{"formula": "α-quartz silica", "sg": "P3_221", "case": "Ga_Si-Al_Si associate, charge -1, spin 1/2, about C1 symmetry, nucleus: Si with 4 O at 1.58 to 1.62 Å, 3.91 Å from the atom with the most spin", "xc": "DD-PBE0 on HSE06 geometries", "spin density integrated over the atom's Voronoi cell [electrons]": 0.000}
{"formula": "Mo(110) with 0.5 ML O in threefold hollows, (2×1)", "case": "band of the in-plane vibration of H bonded to three Mo (mixed with the up-and-down vibration of H bonded to three Mo; the higher in wavenumber of 2 such; one mode per cell) at the reacting site after the step NH3 → NH2* + H* (NH3 dissociates at a bond to H), cell area 1.1 nm²", "xc": "PBEsol", "remark": "not checked against measurements; the product may have lower forms", "integrated IR absorption intensity per cell, polarised along the surface normal [km/mol]": 0.8}
{"formula": "HfO2:(Ca,Ta) in the polar Pca2₁ phase, on 3.12% and 6.25% of cation sites respectively", "case": "zero stress, one Hf29Ta2CaO64 special quasirandom structure (SQS)", "xc": "LDA", "remark": "not checked against measurements", "direction-averaged optical permittivity": 5.20}
{"formula": "amorphous oxide of In and Zn in the atomic ratio 1:2", "case": "In atom (bonded to 6 O; 3.06 Å from the defect) at interstitial H (charge -1; as a hydroxyl; nearest metals Zn at 2.4 Å, Zn at 2.5 Å, In at 2.9 Å, Zn at 3.0 Å and In at 3.1 Å)", "xc": "r²SCAN", "remark": "not checked against measurements; a learned potential made the glass; it may ionize in a larger cell; metals trap two of the electrons, and in HSE06 such forms are almost never as stable as charge +1; includes a lasting rearrangement of the glass; without the cell's charged background, about 0.2 eV higher per unit of positive charge; with the core hole its sign may differ", "In 1s binding energy shift without final-state effects, relative to the In average in the defect-free film [eV]": -0.42, "In 1s binding energy shift without final-state effects, relative to the same atom in the absence of the defect [eV]": -0.56}
{"formula": "Si(100)-(2×1), with one H on each dimer atom", "case": "O atom (bonded to 2 Si of the surface) of reacted MoOCl4 (split into Cl4Mo (on H) and O (on Si)), coverage 0.85 per nm²", "xc": "PBEsol ΔSCF on r2SCAN+rVV10 geometries", "remark": "not checked against measurements; other products may be lower", "O 1s BE shift (reference: O attached to Mo in MoOCl4 vapor) [eV]": -3.05}
{"formula": "breaking in water of the indium–oxygen bond of In(OH)2(H2O)-OIn(OH)2(H2O), a cluster mimicking In2O3, by NH2OH binding through its own oxygen", "case": "3 additional explicit water molecules, 1 M etchant, pathway in which the metal first binds the incoming group", "xc": "ωB97M-V/C-PCM//B3LYP-D4", "remark": "this method missed its lab check; the metal has fewer neighbors than in many solids, so may react far more easily than its film; the metal may hold too few waters; ωB97M-V's barriers on metals are below measured ones; forms with a further bridge, which can be much lower, were left out", "activation free energy at 25 °C (largest rise from the reactants or any earlier minimum) [kJ mol⁻¹]": 52.9, "log₁₀(k_TST/s⁻¹) per bond (25 °C, [etchant] = 1 M)": 3.5}
{"formula": "HfO2(001) (monoclinic, hydroxylated, bridging OH at 7.6 nm⁻²)", "case": "N atom (in C7H11HfN; bonded to 2 C and Hf, and to Hf of the surface) of the adsorbed product of the step O-H* + O-Hf(C5H5)(NMe2)2* → (O)2Hf(C5H5)(NMe2)* + HNMe2 (earlier: HfCp(NMe2)3 binds at O-H and loses NMe2 as HNMe2), adsorbed at an areal density of 0.95/nm²", "xc": "HSE06 ΔSCF on r2SCAN+rVV10 geometries", "remark": "not checked against measurements; the product may have lower forms", "core-level N 1s binding-energy shift relative to N bonded to 2 C and Hf in gaseous HfCp(NMe2)3, a mean over 3 such atoms [eV]": 0.22}
{"formula": "the reaction Ni(CO)4* → Ni(CO)3* + CO* on Ni/Si-terminated NiSi(111) precovered with 5.2 Cl per nm²", "case": "1.16 nm² cell", "xc": "harmonic transition-state theory on rev-vdW-DF2", "remark": "this method missed its lab check on clean surfaces' barriers; an adsorbed state may be short-lived; the barrier may be far too high, as the path may not begin at the reactant's lowest pose; the layer rearranges into a higher form than its reference, and a lower one may exist; the search may have missed a lower arrangement of the layer; the barrier may be far too high, as the top wasn't joined to the reactant; no saddle, as the path falls straight to the products; may be too fast, as any rise to the separated fragments isn't counted", "base-10 logarithm of the forward reaction rate constant in s⁻¹ at 200 °C": 1.7, "base-10 logarithm of the forward reaction rate constant in s⁻¹ at 300 °C": 3.3, "base-10 logarithm of the forward reaction rate constant in s⁻¹ at 400 °C": 4.4}
{"formula": "amorphous In-Ga-Zn oxide (In:Ga:Zn = 5:1:6)", "case": "In atom (bonded to 6 O at 2.15 to 2.39 Å), defect-free, quenched sample 5", "xc": "r2SCAN with semicore states", "remark": "such values missed their lab check, which had only other elements; a learned potential made the glass", "¹¹⁵In NMR quadrupolar coupling parameter C_Q [MHz]": 255}
{"formula": "ordered Ga0.875Al0.125As", "sg": "F-43m", "case": "Sb_Ga, ordered alloy, lattice site 4a, coordination shell As ×4 at avg. 2.46 Å, best-case growth for forming this defect, Δμ(Sb) = 0 eV, Δμ(Ga) = -0.9 eV w.r.t. the pure elements", "xc": "r2SCAN with HSE06 band edges", "remark": "not checked against measurements", "defect formation energy ΔH_D,q (q = +2, E_F = E_V) [eV]": 0.15, "defect formation energy ΔH_D,q (q = +1, E_F = E_V) [eV]": 0.86, "defect formation energy ΔH_D,q (q = 0, E_F = E_V) [eV]": 2.02, "defect formation energy with E_F halfway between the VBM and CBM [eV]": 1.60}
{"formula": "a Ga vacancy near the interface of pseudomorphic Al0.25Ga0.75N on GaN(0001)", "case": "1.0 Å into the Al0.25Ga0.75N from interface 2, the N face, (000-1), of GaN against Al0.25Ga0.75N, at a site bonded to 4 N", "xc": "HSE06", "remark": "one site in one model; a metastable level; the defect moves or rebonds away from this site; a broken-symmetry spin state; this method missed its lab check; includes rebonding", "ε_vert(+2→+1) − E_VBM(GaN) [eV]": 2.67, "relaxation energy after the vertical transition from charge +2 to +1 [eV]": 2.06, "configuration coordinate displacement ΔQ for the +2/+1 transition [amu^½ Å]": 10.9}
{"formula": "gas-phase dissociative ionization e⁻ + MgCl(NEt2) → MgCl⁺ + NEt2 + 2 e⁻", "xc": "CCSD(T)//ωB97X-D3(BJ)", "remark": "not checked against measurements", "0 K thermochemical threshold energy [eV]": 10.83}
{"formula": "polar orthorhombic (Pca21) Hf0.5Zr0.5O2 with Ga on 6.25% of the cation sites and P on 6.25% of the cation sites", "case": "stress-free, one quasi-random Hf14Zr14Ga2P2O64 cell, single domain, axis 1 the long one and 3 along the polarization as counted from fluorite", "xc": "r²SCAN", "remark": "not checked against measurements", "elastic stiffness C44 [GPa]": 76, "elastic stiffness C55 [GPa]": 54, "elastic stiffness C66 [GPa]": 71}
{"formula": "HMe-amd adsorbed on Co/Si-terminated CoSi2(110)", "case": "HMe-amd: N,N'-dimethylacetamidine", "xc": "rev-vdW-DF2", "remark": "this method missed its lab check on binding energies", "adsorption free energy in the harmonic approximation at 200 °C and 10 Pa [eV]": -0.34, "adsorption free energy in the harmonic approximation at 300 °C and 10 Pa [eV]": -0.02, "adsorption free energy in the harmonic approximation at 400 °C and 10 Pa [eV]": 0.29}
{"formula": "van der Waals stack of two oppositely oriented CdBr2 monolayers in the AbC AcB arrangement", "case": "atomic planes listed from the bottom, A/B/C for anions and a/b/c for cations", "xc": "optB86b-vdW", "remark": "not checked against measurements; sensitive to the choice of valence shells", "interlayer distance between facing atomic planes [angstrom]": 3.155}
{"formula": "monoclinic P21/c phase of HfO2 with 12.5% of its cations replaced by La, one adjacent cation plane after another along the c axis of the polar phase, and 3.12% of its O atoms removed for charge neutrality", "case": "supercell of Hf28La4O62, σ_ij = 0 for all components", "xc": "r2SCAN+rVV10", "remark": "not checked against measurements", "shortest axis of the pseudocubic unit cell [angstrom]": 5.147, "intermediate pseudocubic lattice parameter [angstrom]": 5.231, "largest pseudocubic lattice parameter [angstrom]": 5.322}
{"formula": "second intermediate along the pathway by which HF breaks the Si–O bond of Si(OH)F2-OSiH3 (a cluster representing SiO2) in water", "case": "1 further explicit water, etchant at 1 mol/L, associative path; at this point: adduct", "xc": "ωB97M-V/SMD//B3LYP-D4", "Si-O Wiberg bond order (bond to the leaving group)": 0.71, "charge of the central Si in Knizia's intrinsic atomic orbital scheme [e]": 2.04, "IAO charge on the leaving O [e]": -1.03}
{"formula": "Zn on Hf's site near the interface of amorphous HfO2 on amorphous In3GaZn2O8", "case": "1.7 Å into the amorphous HfO2 from interface 2, at a site bonded to 6 O", "xc": "HSE06", "remark": "one site in one model; this method missed its lab check", "Fermi contact coupling of 17O at the atom carrying the most spin, charge state -1 [MHz]": -55.2}
{"formula": "anatase titanium dioxide", "sg": "I4_1/amd", "case": "N_O-Mg_Ti associate, charge 0, spin 1/2, about Cs symmetry, nucleus: Ti with 5 O at 1.77 to 2.06 Å and 1 N at 2.02 Å, 2.02 Å from the atom with the most spin", "xc": "HSE06", "isotropic hyperfine parameter a for ⁴⁷Ti [MHz]": 3.43, "⁴⁷Ti anisotropic hyperfine coupling b (A∥ = a + 2b) [MHz]": 0.38, "spin density integrated over the atom's Voronoi cell [electrons]": 0.001, "s-orbital spin population in the atom's PAW sphere [electrons]": -0.001, "PAW-sphere p spin population of the atom [electrons]": -0.002, "d-projected spin magnetization within the atom's PAW sphere [electrons]": -0.001}
{"formula": "a-Al2SiO5", "case": "reaction Al-O + H2 → Al-H + H-O of one molecule with one Al-O bond, attack on Al bonded to 4 O, cleaving one typical 1.76 Å bond to O that links 3 Al, at 114° and 128° to that bond", "xc": "r2SCAN+rVV10", "remark": "this method missed its lab check on reaction energies; a learned potential made the glass; the search is unsure in glasses with a metal; the attacked bond doesn't fully break", "product-state energy with the free molecule plus empty glass as the zero of energy (negative = more stable) [eV]": 2.06}
{"formula": "Al diffusion along the coincidence interface of Rh(111) with O-terminated α-quartz SiO2(0001)", "case": "13:4 lattice match, 13.9° rotation, strains of -1.5% and -1.5% in SiO2", "xc": "r²SCAN", "remark": "this method missed its lab check; an idealized interface", "substitutional Al energy relative to the most stable Al site there [eV]": 0.00}
{"formula": "nickel (Ni)", "sg": "Fm-3m", "case": "unsupported (111) film with a thickness of 1.4 nm, made, thickness of 7 atomic planes", "xc": "PBEsol", "optimized spacing between layers 1 and 2, counted from the top surface [angstrom]": 1.974, "optimized spacing between layers 2 and 3, counted from the top surface [angstrom]": 1.999, "optimized spacing between layers 3 and 4, counted from the top surface [angstrom]": 2.005}
{"formula": "surface reaction Hf(NH3)Br_ads → Hf(NH3)_ads + Br_ads on HfN(100), Hf/N termination", "xc": "harmonic transition-state theory on r2SCAN+rVV10//rev-vdW-DF2", "remark": "the same calculation in rev-vdW-DF2 missed its lab check on barriers; a lower minimum than the products' lies just after the saddle", "log10 of the site-normalized backward rate constant in s⁻¹ at unit coverages, 300 °C": 12.0}
{"formula": "hexagonal La2O3", "sg": "P-3m1", "case": "Ti on La's site, net spin 1 μB at charge 0 and 0 μB at charge -1, in a metastable form at charge 0", "xc": "HISS", "remark": "the spin is unsure; a lower electronic state was found", "configuration coordinate displacement ΔQ for the 0/-1 transition [amu^½ Å]": 7.05, "maximum ionic displacement between the 0 and -1 charge states [angstrom]": 0.68}